| Compound | Space group | Case | Theory | Remark | ⁶⁹Ga isotropic hyperfine coupling [MHz] | ⁶⁹Ga anisotropic hyperfine parameter b (A∥ = a + 2b) [MHz] |
|---|---|---|---|---|---|---|
| wurtzite gallium mononitride | P63mc, #186 | strontium on the gallium site, charge +1, spin 1, about Cs symmetry, nucleus: Ga with 4 N at 1.93 to 1.95 Å, 4.64 Å from the atom with the most spin, mean of 2 alike | PBEsol on HSE06 geometries | rough, as it's sensitive to the k-mesh; the isotropic part lacks core polarization | -7.06 | 1.70 |
| β-gallium sesquioxide | C2/m, #12 | lithium on the gallium site adjacent to sulfur on the oxygen site, charge +1, spin 1/2, on the Ga site with 4 O at a mean 1.84 Å and the O site with 3 Ga at a mean 1.91 Å, about C1 symmetry, nucleus: Ga with 5 O at 1.93 to 2.07 Å and 1 S at 2.38 Å, 2.38 Å from the atom with the most spin | DD-PBE0 on HSE06 geometries | this charge is never the stable one; the isotropic part lacks core polarization | -52.7 | -1.26 |